Calculated properties

Compound  Case  Functional  Remark  Δμ_z per cell (TS − initial surface, z pointing out of the surface) [e Å]  Charge q on the reacting Ge at the TS geometry by Hirshfeld partitioning [e]  Charge q on the reacting C at the TS geometry by Hirshfeld partitioning [e]  Charge q on the reacting Cl at the TS geometry by Hirshfeld partitioning [e]  Dipole moment change Δμ_z per cell (z pointing out of the surface, after minus before the step, any volatile product removed) [e Å]
(100) surface of Si0.5Ge0.5 in the 2×1 reconstruction with one H at each end of every dimer  etch step (*Ge)2(*SiH)Ge• + CH3Cl(g) → (*Ge)2(*SiH)GeCl + CH3(g) (the dangling bond taking Cl from CH3Cl), 1.22 nm² surface cell  r2SCAN+rVV10  one random arrangement of the alloy  0.14  0.06  -0.09  -0.10  -0.21